Simulation summary

C18H26Lu2N2O20 [P-1] by r2SCAN+rVV10 => in-plane electron effective mass 8.2 m₀, electron effective mass for density of states calculations 5.0 m₀, N_C (300 K) 2.8e+20 cm⁻³, E_CB2 − E_CB1 0.26 eV, valence-band hole effective mass 20 m₀, in-plane hole effective mass m*_h,∥ 22 m₀
C7H6CuN4 [Cmcm] by r2SCAN+rVV10 => in-plane electron effective mass 36 m₀, electron effective mass for density of states calculations 21 m₀, N_C (300 K) 2.3e+21 cm⁻³, energy difference from the first conduction band to the next with the same spin 2.06 eV, valence-band hole effective mass 7.8 m₀, in-plane hole effective mass m*_h,∥ 5.2 m₀
AuS2Br [C222_1] by r2SCAN+rVV10 => in-plane electron effective mass 0.52 m₀, electron effective mass for density of states calculations 0.74 m₀, N_C (300 K) 1.6e+19 cm⁻³, E_CB2 − E_CB1 0.02 eV, valence-band hole effective mass 1.6 m₀, in-plane hole effective mass m*_h,∥ 1.1 m₀
ordered GeSe0.875S0.125 [P-1] by r2SCAN+rVV10 => in-plane electron effective mass 1.0 m₀, electron effective mass for density of states calculations 0.70 m₀, N_C (300 K) 1.5e+19 cm⁻³, E_CB2 − E_CB1 0.27 eV, valence-band hole effective mass 1.1 m₀, in-plane hole effective mass m*_h,∥ 1.5 m₀
tungsten difluoride dioxide (WO2F2) [Cmcm] by r2SCAN+rVV10 => in-plane electron effective mass 0.79 m₀, electron effective mass for density of states calculations 5.3 m₀, N_C (300 K) 3.1e+20 cm⁻³, E_CB2 − E_CB1 0.00 eV, valence-band hole effective mass 1.7 m₀, in-plane hole effective mass m*_h,∥ 1.1 m₀
CmBr3 [Cmcm] by r2SCAN+rVV10 => in-plane electron effective mass 9.6 m₀, electron effective mass for density of states calculations 7.7 m₀, N_C (300 K) 5.4e+20 cm⁻³, energy difference from the first conduction band to the next with the same spin 0.00 eV, valence-band hole effective mass 1.0 m₀, in-plane hole effective mass m*_h,∥ 0.78 m₀
NH4V(HPO3)2 [Cmc2_1] by r2SCAN+U+rVV10 => in-plane electron effective mass 13 m₀, electron effective mass for density of states calculations 19 m₀, N_C (300 K) 2.1e+21 cm⁻³, energy difference from the first conduction band to the next with the same spin 0.00 eV, valence-band hole effective mass 7.7 m₀, in-plane hole effective mass m*_h,∥ 5.3 m₀
BeBrF [P2_1/c] by r2SCAN+rVV10 => in-plane electron effective mass 0.42 m₀, electron effective mass for density of states calculations 0.43 m₀, N_C (300 K) 7e+18 cm⁻³, E_CB2 − E_CB1 0.85 eV, valence-band hole effective mass 3.3 m₀, in-plane hole effective mass m*_h,∥ 2.2 m₀
stannous sulfate (SnSO4) [P-1] by r2SCAN+rVV10 => in-plane electron effective mass 0.70 m₀, electron effective mass for density of states calculations 1.2 m₀, N_C (300 K) 3.5e+19 cm⁻³, E_CB2 − E_CB1 0.19 eV, valence-band hole effective mass 1.2 m₀, in-plane hole effective mass m*_h,∥ 1.6 m₀
InSbSeS2 [P21/m] by r2SCAN+rVV10 => in-plane electron effective mass 0.29 m₀, electron effective mass for density of states calculations 1.1 m₀, N_C (300 K) 3e+19 cm⁻³, E_CB2 − E_CB1 0.45 eV, valence-band hole effective mass 0.53 m₀, in-plane hole effective mass m*_h,∥ 0.50 m₀
manganese tetrathiomolybdate (MnMoS4) [Cmm2] by r2SCAN+rVV10 => in-plane electron effective mass 0.98 m₀, electron effective mass for density of states calculations 1.6 m₀, N_C (300 K) 5.3e+19 cm⁻³, energy difference from the first conduction band to the next with the same spin 0.09 eV, valence-band hole effective mass 1.2 m₀, in-plane hole effective mass m*_h,∥ 1.4 m₀
CuGeO3 [C2/m] by r2SCAN+rVV10 => in-plane electron effective mass 3.1 m₀, electron effective mass for density of states calculations 7.9 m₀, N_C (300 K) 5.6e+20 cm⁻³, energy difference from the first conduction band to the next with the same spin 0.00 eV, valence-band hole effective mass 4.9 m₀, in-plane hole effective mass m*_h,∥ 3.4 m₀